Computed values

At the rev-vdW-DF2 on r2SCAN+rVV10 geometries level, one O2 molecule on free-standing monolayer 1H-MoS2 with one S vacancy in the upper face (in its physisorption well on the upper side) (remark: the molecule can also react with the sheet) shows a net spin moment of 2 μB.
According to hybrid DFT (HSE06), a Ge dangling bond (backed by three Ge) with added H near the interface of nitrided GeO2 on Ge(001) (0.9 Å into the Ge from interface 2) (remark: one site in one model) has a net spin moment (charge state 0) of 0.00 μB.
According to hybrid DFT (HSE06), a Si vacancy near the interface of HfO2/SiO2 on Si0.75Ge0.25(001) strained to Si (7.3 Å into the Si0.75Ge0.25 from interface 1, the upper (001) face of Si0.75Ge0.25 against SiO2, at a site bonded to 2 Ge + 2 Si) (remark: one site in one model) has a net spin moment (charge state -2) of 0.00 μB and a shortest distance across the vacancy, Si-Ge (charge state -2) of 2.77 Å.
At the hybrid DFT (HSE06) level, a Si dangling bond (backed by two N and one O) with added OH near the interface of Si2N2O on Si(001) (3.5 Å into the amorphous Si2N2O from interface 1) (remark: one site in one model) shows a net spin moment (charge state 0) of 0.00 μB.
At the hybrid DFT (HSE06) level, substitutional O2 at the S site in a freestanding GaS monolayer (remark: such sites, shapes and spins missed their lab check) shows a net spin moment (charge 0) of 0.0 μB, a net spin moment (charge -1) of 1 μB and a net spin moment (charge -2) of 0.0 μB.
According to hybrid DFT (HSE06), an O dangling bond (backed by one Si) with Cl in place of the O near the interface of SiO2 on Si(001) (model 3) (d_int = 5.4 Å (in a-SiO2, from interface #1)) (remark: one site in one model) has a net spin moment (charge state 0) of 0.00 μB, a length of the Cl atom's shortest bond, to Si (charge state 0) of 2.029 Å and an intrinsic atomic orbital (IAO) charge of the Cl atom (charge state 0) of -0.31 e.
According to hybrid DFT (HSE06), V_O + 2 H near the a-Al2O3/a-InGa3Zn2O8 interface (d_int = 1.2 Å (in a-Al2O3, from interface #1)) (remark: one site in one model) has a net spin moment (charge state 0) of 0.00 μB.
According to hybrid DFT (HSE06), Nb on W's site beside an adatom of H in free-standing monolayer 2H-WS2 (remark: the same atoms are lower as another defect; such sites, shapes and spins missed their lab check) has a net spin moment (charge 0) of 0.0 μB, a distance from the Nb atom to its nearest neighbour, S (charge 0) of 2.43 Å, a Bader charge of the Nb atom (charge 0) of 1.65 e, a distance from the H atom to its nearest neighbour, S (charge 0) of 1.35 Å, a height of the H atom above the sheet's outer atomic plane (charge 0) of 1.25 Å and a Bader charge of the H atom (charge 0) of 0.08 e.